Calculated properties

InAlSe3 in R32, #155
functional: MACE-MPA-0 (machine-learned potential)
Hill-averaged shear modulus GH: 18.62 GPa
Hill-averaged Young's modulus: 50.74 GPa
elastic stiffness constant C11: 93.43 GPa
elastic stiffness constant C12: 58.32 GPa
elastic stiffness constant C13: 38.41 GPa
elastic stiffness constant C33: 97.11 GPa

Y2Lu2S5O in C2, #5
functional: MACE-MPA-0 (machine-learned potential)
Hill-averaged shear modulus GH: 26.67 GPa
Hill-averaged Young's modulus: 71.54 GPa
ω_max(Γ) of the simulation cell: 388.0 cm^-1
YLuO3–YLuS3 mixing energy (R32 endmembers as reference): 73.37 meV/atom
Poisson's ratio νH in the Hill approximation: 0.341
polycrystalline longitudinal sound velocity: 4.616 km/s

CoMnAs2 in Pmn21, #31
functional: SevenNet-0 (machine-learned potential)
Hill-averaged shear modulus GH: 49.75 GPa
Hill-averaged Young's modulus: 131.3 GPa

Ni2Cu3 in C2/m, #12
functional: EAM (force field)
Hill-averaged shear modulus GH: 69.23 GPa
Hill-averaged Young's modulus: 176.3 GPa
Poisson's ratio νH in the Hill approximation: 0.274
polycrystalline longitudinal sound velocity: 4.986 km/s
vt (polycrystal): 2.784 km/s
θD from elastic constants: 409.4 K

K2RbAu3Sb2 in R3m
functional: PET-MAD-S 1.6 (machine-learned potential)
Hill-averaged shear modulus GH: 7.86 GPa
Hill-averaged Young's modulus: 21.16 GPa
ω_max(Γ) of the simulation cell: 185.8 cm^-1
Rb3Au3Sb2–K3Au3Sb2 mixing energy (R-3m endmembers as reference): 10.77 meV/atom
Poisson's ratio νH in the Hill approximation: 0.345
polycrystalline longitudinal sound velocity: 2.257 km/s

Zn4SeS2Te in Amm2, #38
functional: Stillinger-Weber (force field)
Hill-averaged shear modulus GH: 35.33 GPa
Hill-averaged Young's modulus: 93.16 GPa
ω_max(Γ) of the simulation cell: 429.2 cm^-1
Zn4Se3Te–Zn4S3Te mixing energy (Amm2 endmembers as reference): -2.522 meV/atom
Poisson's ratio νH in the Hill approximation: 0.319
polycrystalline longitudinal sound velocity: 5.246 km/s

NiAgCu4 in Cm
functional: EAM (force field)
remark: doubtful: it relaxed to a cell whose proportions differ from the given one's by over 8%
Hill-averaged shear modulus GH: 20.10 GPa
Hill-averaged Young's modulus: 56.06 GPa
Poisson's ratio νH in the Hill approximation: 0.395
polycrystalline longitudinal sound velocity: 3.579 km/s
vt (polycrystal): 1.493 km/s
θD from elastic constants: 214.3 K

CdMgZn2Se4 in P-42m, #111
functional: PET-OMat-S (machine-learned potential)
Hill-averaged shear modulus GH: 21.35 GPa
Hill-averaged Young's modulus: 56.05 GPa
ω_max(Γ) of the simulation cell: 283.4 cm^-1
CdZn3Se4–CdMg3Se4 mixing energy (P-43m endmembers as reference): 4.743 meV/atom
Poisson's ratio νH in the Hill approximation: 0.312
polycrystalline longitudinal sound velocity: 4.094 km/s

K2LiP in Cmcm, #63
functional: PET-OMat-S (machine-learned potential)
Hill-averaged shear modulus GH: 10.70 GPa
Hill-averaged Young's modulus: 26.90 GPa
ω_max(Γ) of the simulation cell: 509.8 cm^-1

Gd4Lu3ScO12 in P-1, #2
functional: SevenNet-l3i5 (machine-learned potential)
Hill-averaged shear modulus GH: 69.24 GPa
Hill-averaged Young's modulus: 180.0 GPa
ω_max(Γ) of the simulation cell: 630.5 cm^-1
GdScO3–GdLuO3 mixing energy (Pnma endmembers as reference): 3.354 meV/atom
Poisson's ratio νH in the Hill approximation: 0.300
polycrystalline longitudinal sound velocity: 5.348 km/s

In2GaAl2P5 in Cm, #8
functional: PET-OMAD-S (machine-learned potential)
Hill-averaged shear modulus GH: 36.25 GPa
Hill-averaged Young's modulus: 93.55 GPa

zinc-blende cadmium sulphide
functional: DFT (PBEsol)
Hill-averaged shear modulus GH: 17.39 GPa
Hill-averaged Young's modulus: 47.71 GPa
elastic stiffness constant C11: 74.48 GPa
elastic stiffness constant C12: 55.67 GPa
elastic stiffness constant C44: 26.23 GPa
Poisson's ratio νH in the Hill approximation: 0.372
expt.: CdS (P63mc): Young's modulus = 45 GPa, Poisson's ratio = 0.38; CdS (hexagonal, P63mc): shear modulus = 15 GPa (polycrystal, 293 K)

Ta2NbCo9 in P-3m1, #164
functional: PET-OMat-S (machine-learned potential)
Hill-averaged shear modulus GH: 116.7 GPa
Hill-averaged Young's modulus: 296.9 GPa
elastic stiffness constant C11: 402.1 GPa
elastic stiffness constant C12: 139.3 GPa
elastic stiffness constant C13: 111.2 GPa
elastic stiffness constant C33: 427.4 GPa

SnSiO4 in Pmmm
functional: MACE-MPA-0 (machine-learned potential)
Hill-averaged shear modulus GH: 112.5 GPa
Hill-averaged Young's modulus: 286.6 GPa
Poisson's ratio νH in the Hill approximation: 0.274
polycrystalline longitudinal sound velocity: 8.042 km/s
vt (polycrystal): 4.485 km/s
θD from elastic constants: 680.3 K

Mg3Zn3Te5Se in P31m, #157
functional: PET-OMat-S+D3(BJ) (machine-learned potential)
Hill-averaged shear modulus GH: 15.14 GPa
Hill-averaged Young's modulus: 40.64 GPa
ω_max(Γ) of the simulation cell: 297.6 cm^-1
MgZnTe2–MgZnSe2 mixing energy (P3m1 endmembers as reference): 21.95 meV/atom
Poisson's ratio νH in the Hill approximation: 0.342
polycrystalline longitudinal sound velocity: 3.694 km/s

Ba2TiSnO6 in Fm-3m
functional: rigid-ion Morse (force field)
Hill-averaged shear modulus GH: 88.36 GPa
Hill-averaged Young's modulus: 223.6 GPa
BaSnO3–BaTiO3 mixing energy (Pm-3m endmembers as reference): -4.993 meV/atom
Poisson's ratio νH in the Hill approximation: 0.265
polycrystalline longitudinal sound velocity: 6.443 km/s
vt (polycrystal): 3.643 km/s